Computed values

compound	theory	remark	dissociation energy at 0 K [eV]
gas-phase dissociation S(OiPr)2⁺ → S(OiPr)⁺ + OiPr	ωB97M-V//ωB97X-D3(BJ)	not checked against measurements	3.57
gas-phase dissociation Mg(NMe2)2⁺ → Mg(NMe2) + NMe2⁺ (rearranged)	ωB97M-V//ωB97X-D3(BJ)	not checked against measurements	1.45
the gas-phase dissociation Si(NMe2)2(OMe)⁺ → Si(NMe2)(OMe) + NMe2⁺ (rearranged)	ωB97M-V//ωB97X-D3(BJ)	not checked against measurements	2.31
the gas-phase dissociation MgPh2⁻ → MgPh⁻ + Ph	ωB97M-V//ωB97X-D3(BJ)	not checked against measurements	2.44